## Si(100) 2×1 with each dimer OH-capped on one atom and H-capped on the other, the OH-capped atoms all on the same side of the row, etch step (*Si)2(*SiH)Si(OH) + H2O(g) + H2O(g) → (*Si)(*SiH)Si(OH)2 + *SiH + H2O(g) (H2O breaking the Si-Si back bond, with a second H2O as the proton's relay), surface unit cell of 1.18 nm²
r2SCAN+rVV10 results
remark: not checked against measurements; a better way to the gas may need less
desorption energy of the gaseous product: 0.55 eV

## α-cristobalite SiO2(101) with 4.9 single silanols per nm², etch step (*O)3Si(OH) + H2O(g) + NH3(g) → (*O)2Si(OH)2 + *OH + NH3(g) (H2O breaking the Si-O back bond, with NH3 as the proton's relay), 1.63 nm² cell
r2SCAN+rVV10 results
remark: not checked against measurements; a better way to the gas may need less
desorption energy of the gaseous product: 0.71 eV

## β-Si3N4(0001) with mixed NH2 (6.0 per nm²) and NH (6.0 per nm²) termination, reaction N-H* + WCl5 → N-WCl4* + HCl (first ligand exchange), surface cell area 1.50 nm²
HSE06-D3(BJ)//r2SCAN+rVV10 with a ωB97M-V cluster correction results
remark: not checked against measurements; includes a rearrangement after desorption; other bonds change too
desorption energy of the gaseous product: -0.89 eV

## GaN(0001), with OH on three in four of the top Ga atoms and H2O on the rest, reaction O-H* + Hf(NMe2)4 → O-Hf(NMe2)3* + HNMe2 (first ligand exchange), 1.05 nm² cell
r2SCAN+rVV10 results
remark: not checked against measurements; includes a rearrangement after desorption; other bonds change too; the polar slab has an unscreened field
desorption energy of the gaseous product: -0.66 eV

## hydroxylated monoclinic HfO2(-111) with 2.3×10¹⁴ terminal and 2.3×10¹⁴ bridging OH/cm², etch step *Hf + *OH + HF(g) → *Hf-F + H2O(g) (HF turning OH into H2O), surface unit cell of 1.31 nm²
r2SCAN+rVV10 results
remark: not checked against measurements; a better way to the gas may need less
desorption energy of the gaseous product: 1.21 eV

## Cl-covered Si(001)-2×1, with one Ge atom just under the site, reaction SiH4(g) + Cl* → H* + SiH3Cl(g) (exchange with a surface group; the two bonds swap partners) at a surface Si atom, 2.36 nm² cell
r2SCAN+rVV10 results
remark: not checked against measurements; includes a rearrangement after desorption
desorption energy of the gaseous product: -0.08 eV

## amorphous Ta2O5 with 4.7 OH per nm², reaction O-H* + AlEt3 → O-AlEt2* + C2H6 (first ligand exchange), 1.27 nm² cell
r2SCAN+rVV10 results
remark: not checked against measurements; includes a rearrangement after desorption; one patch of a glass that a learned potential made
desorption energy of the gaseous product: -0.61 eV

## α-phase Al2O3(0001) surface after hydroxylation, with an areal density of bridging OH of 15.3 nm⁻², reaction O-H* + Ru(EtCp)2 → O-Ru(EtCp)* + EtCpH (first ligand exchange), surface cell area 1.37 nm²
HSE06-D3(BJ)//r2SCAN+rVV10 results
remark: not checked against measurements; includes a rearrangement after desorption
desorption energy of the gaseous product: -0.82 eV

## (110) surface of tungsten carrying 0.9 Br per nm² on the terrace, etch step *WBr + *Br → WBr2(g) (the W is an adatom, and takes Br from the terrace), surface unit cell of 1.13 nm²
RPBE//r2SCAN+rVV10 results
remark: not checked against measurements; the open-shell product is less sure
desorption energy of the gaseous product: 5.66 eV

## otherwise clean Si(001)-2×1 with one Sb atom occupying the closest equivalent top site that is not bonded to the site, reaction H* + H* → H2(g) (recombinative desorption) at neighbouring atoms of two dimers in one row (Si-H and Si-H), surface cell area 2.36 nm²
r2SCAN+rVV10 results
remark: not checked against measurements; a bare dimer is flat rather than buckled in some state; includes a rearrangement after desorption
desorption energy of the gaseous product: -0.13 eV

## Ge(100)-(2×1):Cl with one Cl on each dimer atom, etch step (*Ge)GeCl3 + *Ge-Cl → *Ge-*Ge + GeCl4(g), where the two that stay were already bonded before the step (GeCl4 leaving, with a neighbour's Cl; once the site has reacted with 2 Cl2), surface unit cell of 1.28 nm²
HSE06-D3(BJ)//r2SCAN+rVV10 results
remark: r2SCAN+rVV10 missed its lab check on desorption; includes a rearrangement after desorption; includes the strain of a crowded layer
desorption energy of the gaseous product: 0.05 eV